Computed values

Task: estimate the SevenNet-l3i5 (machine-learned potential) result for NbZrSr2O6 (space group P4/mmm, tetragonal).
Answer: C44 48.07 GPa

Q: What does DFT (r2SCAN) give for ordered Si2.5Ge0.5N4 (space group Cc, monoclinic) (under uniaxial strain of -1.6% in the [100] direction)?
A: The harmonic mean of the directional hole effective masses is 1.452 m₀, the strain energy Es is 3.040 meV per atom and the σ_uniaxial (tensile > 0) is -5.407 GPa.